First-principles data

the gas-phase dissociative ionization e⁻ + Co(EtCp)2 → Co(EtCp)⁺ + EtCp + 2 e⁻ was studied in PBE0-D3(BJ)//ωB97X-D3(BJ) (remark: not checked against measurements), where its thermochemical threshold at 0 K equals 10.01 eV.